Formula  System  Functional  Remark  Result
gas-phase abstraction Ni(dmap)_2 + CH3 → Ni(CH3N(CH2)CH2CH(CH3)O)(dmap) + CH4, dmap = 1-dimethylamino-2-propoxide  dmap: 1-dimethylamino-2-propoxide  r2SCAN-D4//ωB97X-D3(BJ) (ωB97X-V for some structures)  the same calculation in ωB97M-V missed its lab check on transition metals' reaction enthalpies; spin-contaminated  298 K reaction enthalpy -86.6 kJ/mol
homogeneous gas-phase protolytic reaction between Al(C2H5)(OH)2 and H2O producing Al(OH)3 and C2H6  -  r2SCAN-D4//ωB97X-D3(BJ)  -  298 K reaction enthalpy -144.0 kJ/mol
gas-phase abstraction Ru(C2H5)Cp(CO)2 + O → Ru(CH3CH)Cp(CO)2 + OH  -  ωB97M-V//ωB97X-D3(BJ)  this method missed its lab check on transition metals' reaction enthalpies  298 K reaction enthalpy -25.7 kJ/mol; reaction Gibbs energy Δ_rG at 100 °C and 1 bar -39.2 kJ/mol; reaction Gibbs energy Δ_rG at 200 °C and 1 bar -42.9 kJ/mol; reaction Gibbs energy Δ_rG at 300 °C and 1 bar -46.6 kJ/mol; reaction Gibbs energy Δ_rG at 400 °C and 1 bar -50.3 kJ/mol
abstraction RuH2(PF3)4(g) + CH3(g) → RuH(PF3)4(g) + CH4(g)  -  PW6B95-D3(BJ)//ωB97X-D3(BJ)  the same calculation in ωB97M-V missed its lab check on transition metals' reaction enthalpies  298 K reaction enthalpy -128.0 kJ/mol
gas-phase oxidative-addition pathway from Pt(CH3)2(CO)2 + Si2H6 to Pt(SiH3)2(CH3)2(CO)2  -  CCSD(T)//ωB97X-D3(BJ)  the same calculation in ωB97M-V missed its lab check on transition metals' reaction enthalpies  298 K reaction enthalpy -24.4 kJ/mol
gas-phase reaction MoH2Cp2 + Si(OH)3(Si(OH)3) → MoH(Si(OH)3)Cp2 + SiH(OH)3  second reactant: a molecular model of an oxygen vacancy, which is an Si-Si bond; surface modeled: silica  PW6B95-D3(BJ)//ωB97X-D3(BJ)  not checked against measurements  298 K reaction enthalpy -60.0 kJ/mol
gas-phase ligand transfer Ru(CH2CHCH2)2(1,5-cod) + AlCl3 → Ru(CH2CHCH2)(1,5-cod)Cl + Al(CH2CHCH2)Cl2  cod: 1,5-cyclooctadiene  PBE0-D3(BJ)//ωB97X-D3(BJ)  not checked against measurements  298 K reaction enthalpy 117.6 kJ/mol
metathesis reaction W(CH3)6 + SiH2Cl2 → W(CH3)5Cl + SiH2ClCH3 in the gas phase  -  ωB97M-V//ωB97X-D3(BJ)  not checked against measurements  298 K reaction enthalpy -65.8 kJ/mol; reaction Gibbs energy Δ_rG at 100 °C and 1 bar -68.6 kJ/mol; reaction Gibbs energy Δ_rG at 200 °C and 1 bar -69.1 kJ/mol; reaction Gibbs energy Δ_rG at 300 °C and 1 bar -69.6 kJ/mol; reaction Gibbs energy Δ_rG at 400 °C and 1 bar -70.0 kJ/mol